First-principles data

* amorphous InGaZnO4, In atom (bonded to 6 O; to 5 O without the defect; 2.14 Å from the defect) at an O vacancy (charge +2; the missing O was bonded to 3 In and 1 Ga; nearest metals In at 2.1 Å, Ga at 2.3 Å, In at 2.5 Å, In at 3.0 Å and Ga at 3.3 Å): HSE06 on r2SCAN geometries (remark: such values missed their lab check, which had only other elements; a learned potential made the glass; includes a lasting rearrangement of the glass) C_Q(¹¹⁵In) -276 MHz